AlN (aluminium nitride), (Y_Al–V_Al) defect complex, charge -2, spin 1/2, about Cs symmetry, nucleus: Al with 5 N at 1.86 to 2.23 Å, 1.86 Å from the atom with the most spin by HSE06 hybrid DFT (remark: the isotropic part lacks core polarization) -> isotropic ²⁷Al hyperfine coupling a -32.3 MHz, axial ²⁷Al hyperfine coupling b (A∥ = a + 2b) 0.80 MHz
alpha-aluminium oxide, (Hf_Al–Hf_Al) defect complex, charge -1, spin 1/2, about Ci symmetry, nucleus: Al with 6 O at 1.83 to 1.99 Å, 3.23 Å from the atom with the most spin, mean of 2 alike by DD-PBE0 on HSE06 geometries (remark: the isotropic part lacks core polarization) -> isotropic ²⁷Al hyperfine coupling a 18.8 MHz, axial ²⁷Al hyperfine coupling b (A∥ = a + 2b) 0.41 MHz